Simulation summary

SiCl₂ adsorbed on the Rh (100) facet | detailed balance with unit sticking on RPBE//rev-vdW-DF2 (remark: the same calculation in rev-vdW-DF2 missed its lab check on binding energies; some starts fell apart, so it may be short-lived) | log10 k_des (s⁻¹) at 200 °C: -10.3 | log10 k_des (s⁻¹) at 300 °C: -5.6 | log10 k_des (s⁻¹) at 400 °C: -2.3
Al(CH2CHCH2)Cl2 adsorbed on Al-terminated Ni2Al3(10-11) | detailed balance with unit sticking on r2SCAN+rVV10//rev-vdW-DF2 (remark: the same calculation in rev-vdW-DF2 missed its lab check on binding energies) | log10 k_des (s⁻¹) at 200 °C: -11.3 | log10 k_des (s⁻¹) at 300 °C: -5.9 | log10 k_des (s⁻¹) at 400 °C: -2.2
AlF adsorbed on Al-terminated D023-ZrAl3(110) | detailed balance with unit sticking on RPBE//rev-vdW-DF2 (remark: the same calculation in rev-vdW-DF2 missed its lab check on binding energies) | log10 k_des (s⁻¹) at 200 °C: 0.1 | log10 k_des (s⁻¹) at 300 °C: 2.8 | log10 k_des (s⁻¹) at 400 °C: 4.6
Al(N(CH3)2)I2 adsorbed on Al/Cu-terminated θ-CuAl2(101) | detailed balance with unit sticking on r2SCAN+rVV10//rev-vdW-DF2 (remark: the same calculation in rev-vdW-DF2 missed its lab check on binding energies) | log10 k_des (s⁻¹) at 200 °C: -8.1 | log10 k_des (s⁻¹) at 300 °C: -3.5 | log10 k_des (s⁻¹) at 400 °C: -0.3
AlI₃ adsorbed on Al/Cu-terminated η2-CuAl (001) (b < c < a axis convention) | detailed balance with unit sticking on r2SCAN+rVV10//rev-vdW-DF2 (remark: the same calculation in rev-vdW-DF2 missed its lab check on binding energies) | log10 k_des (s⁻¹) at 200 °C: -9.8 | log10 k_des (s⁻¹) at 300 °C: -5.2 | log10 k_des (s⁻¹) at 400 °C: -1.9
HCHO adsorbed on Al-terminated NiAl(100) | detailed balance with unit sticking on r2SCAN+rVV10//rev-vdW-DF2 (remark: the same calculation in rev-vdW-DF2 missed its lab check on binding energies) | log10 k_des (s⁻¹) at 200 °C: -13.4 | log10 k_des (s⁻¹) at 300 °C: -8.0 | log10 k_des (s⁻¹) at 400 °C: -4.3
CH₂CCHC(CH₂)OH adsorbed on the (010) surface of NiSi with mixed Ni/Si termination (lattice parameters b < a < c) | detailed balance with unit sticking on r2SCAN+rVV10//rev-vdW-DF2 (remark: the same calculation in rev-vdW-DF2 missed its lab check on binding energies) | log10 k_des (s⁻¹) at 200 °C: -22.0 | log10 k_des (s⁻¹) at 300 °C: -14.7 | log10 k_des (s⁻¹) at 400 °C: -9.6